Calculated properties

## LaRh2P2 in P3_221, No. 154, neutral lanthanum self-interstitial (La_i), simulation box of 30 atoms
LAK results
density of states within about 0.4 eV of the Fermi level: 0.436 states/eV per atom

## Fe2Co5Ni in I4/mmm, No. 139, neutral nickel on the cobalt site (Ni_Co) (next to 8 Co and 4 Fe), supercell size: 32 atoms, reference: pure elements
TM results
remark: doubtful: it includes the strain energy of another functional's geometry
defect formation energy: -0.15 eV

## SrMn2Sb2 in P-3m1, S substituting for Sb, 1 in 12
r2SCAN+rVV10 results
remark: doubtful
net spin moment of the cell: 0.333 μB
largest spin moment on one atom: 4.232 μB

## NaLiTe (100) surface in P4/nmm, No. 129, 9.0 Å thick layer
WC results
ionization energy: 4.52 eV